Simulation summary

## PbMoF<sub>6</sub> in Fm-3m
PET-OMat-S (machine-learned potential) results
shear modulus (Hill average): 15.19 GPa
Young's modulus (Hill average): 41.23 GPa
energy relative to the R-3m structure: -46.22 meV/atom
Poisson's ratio (Hill average): 0.357

## Ta<sub>5</sub>W<sub>4</sub> in P-3m1
PET-OMat-S (machine-learned potential) results
bulk modulus: 228 GPa

## CoTaNbSb<sub>3</sub> in I2<sub>1</sub>2<sub>1</sub>2<sub>1</sub>
PET-OMat-S (machine-learned potential) results
volume: 20 Å³/atom

## RuAgF6 in P-31c
GGA-PBEsol results
net moment: 0.4 μB/atom